Calculated properties

HSE06 gives C on N's site next to interstitial H in beta-Si3N4 in P63/m (charge -1, spin 1/2, on the N site with 3 Si at a mean 1.74 Å, about Cs symmetry, nucleus: N with 3 Si at 1.70 to 1.73 Å, 1.73 Å from the atom with the most spin) (remark: this charge is never the stable one) an isotropic ¹⁴N hyperfine coupling a of 57.1 MHz, an axial ¹⁴N hyperfine coupling b (A∥ = a + 2b) of 2.24 MHz, a quadrupole coupling eQVzz/h of ¹⁴N of -1.75 MHz, a field-gradient asymmetry η of 0.21, a net spin on the atom (in its Voronoi cell) of 0.074 electrons and a net s spin on the atom (in its PAW sphere) of 0.017 electrons.